Calculated properties

| formula | functional | remark | d(ad–Ti), shortest, most stable site [Å] | Δz from the clean surface's topmost atom, at the most stable binding site [Å] | net Bader charge at the lowest-energy adsorption site [e] | magnitude of the Hirshfeld atomic spin population N↑ − N↓ of the adatom at the minimum-energy site [μB] |
|---|---|---|---|---|---|---|
| F/TiN(111) (Ti-terminated, clean), single adatom | rev-vdW-DF2 | the program warned about an electronic state | 2.14 | 1.28 | -0.82 | 0.03 |